Calculated properties

At the r2SCAN meta-GGA level, SnV3CGe3 in P3m1, No. 156 (on the lattice of SnSi3CGe3) shows an electronic density of states near the Fermi level (within about 0.2 eV) of 0.635 states/eV per atom, a spin polarization near the Fermi level of 92.16 % and a maximum local spin moment of 1.373 Bohr magnetons.
According to PBE0@PBE, Ga3P2As in P3m1, No. 156 (-1.5% biaxial strain in the (0001) plane) has a computed electronic band gap of 2.52 eV.
At the r2SCAN meta-GGA level, Ag2ZnSiSe4 in I-4 shows a computed electronic band gap of 1.40 eV.
According to Stillinger-Weber (force field), HgZn3S4 in Cm, No. 8 (at 1 GPa) has a lowest q = 0 optical phonon frequency ν_opt (minus sign if imaginary) of 69.63 cm-1.
At the HSE06 hybrid DFT level, GaAlNSb in Pmc21, No. 26 shows a computed electronic band gap of 0.00 eV.
According to HSE12s, CaZnP in C2/m, No. 12 (+1% uniaxial strain along [010]) (remark: without LO-TO splitting) has a maximum zone-center phonon frequency (no LO-TO splitting) of 287 cm-1.
At the HSEsol level, ScZrN in P-6m2 (remark: without LO-TO splitting) shows a maximum zone-center phonon frequency (no LO-TO splitting) of 582 cm-1.
According to r2SCAN+SOC, TlMgScCl6 in P312, No. 149 has an E_form of -2.07 eV/atom.